GGA-PBEsol gives Ti2Co3Si (P63/mmc) a bulk modulus B of 222 GPa. GGA-PBEsol gives Nb₄VS₄ (C2/m, no. 12) a magnetic moment per atom of 0.00 μB per atom.